FeHfP (Pnma, No. 62) | r2SCAN+rVV10 | formation energy per atom -0.98 eV per atom